First-principles data

transition-state theory on rev-vdW-DF2//r2SCAN+rVV10 gives bis(ethylcyclopentadienyl)ruthenium adsorbed on a full inhibitor layer of (dimethylamino)dimethyl(3,3,3-trifluoropropyl)silane (bound by SiMe2(C2H4CF3)(NMe2) + H* → SiC5H10F3* + C2H7N; 2.1 per nm²) on a-SiO2 with a surface OH coverage of 4.1 per nm² (1.45 nm² cell) (remark: not checked against measurements; one patch of a glass that a learned potential made; the slab has a lower form; with estimated vibrations) a molecular desorption activation energy from the local Arrhenius slope at 250 °C of 0.57 eV, a log10 k_des (k_des in s⁻¹) for desorption of the intact molecule at 150 °C of 11.5 and a log10 k_des (k_des in s⁻¹) for desorption of the intact molecule at 250 °C of 12.8.

transition-state theory on HSE06-D3(BJ)//r2SCAN+rVV10 gives the reaction O-H* + HfCp(OMe)3 → O-Hf(OMe)3* + CpH (HfCp(OMe)3 = (cyclopentadienyl)trimethoxohafnium) at a full inhibitor layer of butanethiol (bound by BuSH + OH* → C4H9S* + H2O; 3.3 per nm²), less one molecule per cell, on a-HfO2 with a surface OH coverage of 6.7 per nm² (1.19 nm² cell, gas at 10 Pa) (remark: not checked against measurements; one patch of a glass that a learned potential made; with estimated vibrations) a log10 of the net rate per site in s⁻¹ at 150 °C, ignoring competing reactions of -5.6, a log10 of the net rate per site in s⁻¹ at 250 °C, ignoring competing reactions of -5.5 and a log10 of the net rate per site in s⁻¹ at 350 °C, ignoring competing reactions of -5.7.

transition-state theory on optB88-vdW//r2SCAN+rVV10 predicts that the reaction MoCp2H2 → C10H11Mo* + H* (by C-H scission; MoCp2H2 = bis(cyclopentadienyl)dihydridomolybdenum) at a full inhibitor layer of bis(dimethylamino)dimethylsilane (bound by SiMe2(NMe2)2 → SiC4H12N* + C2H6N*; 1.3 per nm²) on W (110), bare (1.48 nm² cell, gas at 10 Pa) (remark: not checked against measurements; an unconfirmed saddle; other bonds change too; the inhibitors move aside, over an unknown barrier; the top may be a constrained point on the way into the layer; with estimated vibrations) has a log k (base 10, k in s⁻¹) for the surface reaction from the adsorbed state at 250 °C of 2.2, a log10 of the back-reaction rate constant in s⁻¹ at 250 °C of 5.1 and a log10 of the reaction probability at 250 °C of -8.1.

transition-state theory on r2SCAN+rVV10 gives the reaction C4H9S* → C4H9* + S* at a full inhibitor layer of butanethiol (bound by BuSH → C4H9S* + ½ H2; 5.6 per nm²) on clean TiN(100) surface (1.78 nm² cell) (remark: this method missed its lab check on layers' densities and losses; the loss may only thin the layer; the product can fall back, so it assumes a further step that takes 1 s; the products may lie far above their lowest places; with estimated vibrations) a log10 of the net rate per site in s⁻¹ at 150 °C, ignoring competing reactions of -23.8.

transition-state theory on r2SCAN+rVV10 gives bis(acetylacetonato)dicarbonylruthenium adsorbed on a full inhibitor layer of acetic acid (bound by AcOH → C2H3O2* + ½ H2; 7.6 per nm²), less one molecule per cell, on bare Ru(0001) (1.57 nm² cell, gas at 10 Pa) (remark: not checked against measurements; with estimated vibrations) a log10 of the equilibrium site occupancy (fraction of sites) by the intact molecule at 250 °C, neglecting reactions of -6.6.

transition-state theory on optB88-vdW//r2SCAN+rVV10 gives the reaction Ru(tmm)(CO)3 → Ru(tmm)(CO)2* + CO* (and then CO leaves to the gas; Ru(tmm)(CO)3 = tricarbonyl(trimethylenemethane)ruthenium) on Cu(100) carrying one Cl per two surface atoms in fourfold hollows, c(2×2) ordered (1.01 nm² cell, gas at 10 Pa) (remark: r2SCAN+rVV10 missed its lab check on sticking probabilities; a higher saddle may lie on the way; an upper limit) a log10 of the net rate per site in s⁻¹ at 150 °C, ignoring competing reactions of -15.3, a log10 of the net rate per site in s⁻¹ at 250 °C, ignoring competing reactions of -12.4, a log10 of the net rate per site in s⁻¹ at 350 °C, ignoring competing reactions of -10.3 and a log10 of the net rate per site in s⁻¹ at 450 °C, ignoring competing reactions of -8.8.